When cubic Na₃Ca₁₂Bi₄Se₃Br₉ (Pm-3n) is calculated with HSEsol, the calculated least direct gap is 2.23 eV, the density is 4.21 g/cm³ and the energy above competing phases is 41 meV/atom.
We ran HSE06 on Y3Ga3V2O12 (Ia-3d) and found that its calculated least direct gap is 3.15 eV and its calculated band gap with spin-orbit coupling is 3.15 eV.